compound; symmetry; case; functional; calculated VBM–CBM gap [eV]
HKNaP; P3m1, #156; +3% uniaxial deformation along [11-20]; DFT-HSE06; 1.75
Al3As4B2Sb; Cm, #8; -; GW (G₀W₀@r2SCAN); 1.57
C18H8N4O2; C2/m; -2% uniaxial strain along [100]; HSE06+D3(BJ); 2.75
Al3Pt2; P-3m1, #164; +1.2% uniaxial deformation along [0001]; SCAN; 0.00
TiVPtS6; Cm; -3% biaxial strain in the (010) plane, other dimensions held; PBEsol+DMFT; 0.00
LaZn2GeC; Cmcm; +1.6% biaxial strain in the (001) plane, other dimensions held; DFT (LDA); 0.00
Au2GaSn2; Cmc21, #36; -; HSEsol; 0.00
Cu6PbWS8; F-43m; -; DFT-HSE06; 0.77
Ge2In4La2Ni; I4/mmm, #139; -; vdW-DF2; 0.00
MoTe4Ti; P2/m, #10; fixed HfTiTe4 cell; DFT-HSE06; 0.00
Ga3In3PSb5; Pmm2, #25; -1.2% equibiaxial strain in (001); N12-SX; 0.00
B3InN3P; Amm2, #38; at 2 GPa; DFT-HSE06; 0.00